At the rev-vdW-DF2 level, Re3S4Se4W [R3m, No. 160] (remark: doubtful: it includes the strain energy of another functional's geometry) shows an excess enthalpy over a mechanical mixture of R3m WSSe and R3m ReSSe of -28.34 meV/atom.
According to MACE-MPA-0 (machine-learned potential), ReS4Se4W3 [R3m, No. 160] (remark: doubtful: it includes the strain energy of another functional's geometry) has an excess enthalpy over a mechanical mixture of R3m WSSe and R3m ReSSe of -13.12 meV/atom.
At the MACE-MPA-0 (machine-learned potential) level, ReS2Se2W [Pm, No. 6] (remark: doubtful: it includes the strain energy of another functional's geometry) shows an excess enthalpy over a mechanical mixture of R3m WSSe and R3m ReSSe of -27.50 meV/atom.